Computed values

LAK on r²SCAN geometries run on InGaZnO₄ quenched into the amorphous state at 3 K ps⁻¹, Ga atom (with a share of the trapped electrons; neighbours O at 1.87, 1.89 and 1.93 Å; nearest metal In at 2.67 Å; 3.57 Å from the defect) at interstitial H (charge -1; as a hydroxyl; nearest metals Ga at 2.4 Å, In at 2.5 Å, Zn at 2.6 Å, In at 2.6 Å and Ga at 3.5 Å) (remark: such values missed their lab check; a learned potential made the glass; metals trap two of the electrons, and in HSE06 such forms are almost never as stable as charge +1; includes a lasting rearrangement of the glass) finished: ⁷¹Ga quadrupole coupling constant (C_Q) = 16.6 MHz, asymmetry ηQ of the quadrupole coupling tensor = 0.69